Sc2BiSb in R-3m was studied in r2SCAN meta-GGA, where its density equals 6.65 g/cm³, its energy above competing phases equals 9 meV/atom, its cohesive energy equals 4.20 eV/atom and its states at Fermi level equals 0.15 per eV per atom.

Within r2SCAN+U, MgFe2O3 in C2/c is found to have a magnetic moment of 0.00 μB/atom.